an SnS-type monolayer of SnS, at +4% biaxial strain, in a form that is relaxed from a start with the two planes slid opposite ways, and the metals close together between the chalcogens, on the polar form's lattice by r²SCAN+rVV10 (remark: not checked against measurements) → energy relative to the polar form 278.34 meV per 4-atom cell